Simulation summary

crystal & case & theory & remark & result \\
\hline
low-density amorphous InGaZnO4 (5.53 g/cm³) & O atom (neighbours Ga at 1.87 Å (which has 4 O), Zn at 1.89 Å (4 O), In at 2.06 Å (5 O); 3.23 Å from the defect) at an O vacancy (charge 0; the missing O was bonded to 1 Ga and 3 Zn; nearest metals Zn at 1.7 Å, Ga at 1.8 Å, Zn at 2.2 Å, Zn at 3.3 Å and Zn at 3.5 Å), spectrum broadened by 1 eV, photon energies calibrated using the experimental ZnO peak & LAK with a full core hole on r2SCAN geometries & not checked against measurements; a learned potential made the glass & peak cross-section of the O K-edge absorption (1st of 4 peaks) 0.84 Mb; peak cross-section of the O K-edge absorption (2nd of 4 peaks) 0.74 Mb; peak cross-section of the O K-edge absorption (3rd of 4 peaks) 0.79 Mb; peak cross-section of the O K-edge absorption (4th of 4 peaks) 0.34 Mb \\
amorphous multicomponent oxide with In, Ga and Zn cations in a mole ratio of 1:4:1 & O atom (neighbours Ga at 1.91 Å (which has 5 O), Zn at 2.03 Å (5 O), Zn at 2.06 Å (4 O), In at 2.11 Å (6 O)), undefected host, quenched structure no. 7, broadening width 1 eV, energies corrected to reproduce the experimental peak in ZnO & LAK with a full core hole on r2SCAN geometries & not checked against measurements; a learned potential made the glass & peak cross-section of the O K-edge absorption (the only peak) 1.23 Mb \\
amorphous Ga-Zn oxide (Ga:Zn = 1:5) & O atom (neighbours Zn at 2.00 Å (which has 4 O), Zn at 2.01 Å (4 O), Zn at 2.05 Å (4 O), Zn at 2.06 Å (4 O); 2.86 Å from the defect) at an O vacancy (charge +2; the missing O was bonded to 1 Ga and 3 Zn; nearest metals Zn at 2.2 Å, Zn at 2.4 Å, Zn at 2.8 Å, Ga at 2.9 Å and Ga at 3.1 Å), 1 eV broadening, energy scale calibrated to ZnO's measured peak & LAK with a full core hole on r2SCAN geometries & not checked against measurements; a learned potential made the glass; includes a lasting rearrangement of the glass & peak cross-section of the O K-edge absorption (1st of 3 peaks) 0.72 Mb; peak cross-section of the O K-edge absorption (2nd of 3 peaks) 1.11 Mb; peak cross-section of the O K-edge absorption (3rd of 3 peaks) 0.46 Mb \\